| compound | space group | case | functional | remark | surface energy [J/m²] |
|---|---|---|---|---|---|
| magnesium mercury zinc telluride MgHgZn2Te4 | P3m1 | (11-20) facet, slab thickness = 4.4 Å | r²SCAN | - | 0.2 |
| TeO2 (tellurium(IV) oxide) | Ima2 | (010) facet, slab thickness = 13.1 Å | HSE06 | - | 0.3 |
| magnesium mercury zinc telluride MgHg2Zn2Te5 | R3m | (11-20) facet, slab thickness = 8.9 Å | HSE06 | - | 0.2 |
| SrAu2AgAl2 intermetallic | P-3m1 | (11-20) facet, slab thickness = 8.8 Å | TM | doubtful: it includes the strain energy of another functional's geometry | 1.2 |